First-principles data

1. C20H14O4 [P-1]: r²SCAN+rVV10 electron effective mass along an axis tilted 14 degrees from [011] 3.0 m_e, electron effective mass along an axis tilted 16 degrees from [01−1] 8.6 m_e, electron effective mass m* along a direction tilted 12° from the reciprocal axis a* 34 m_e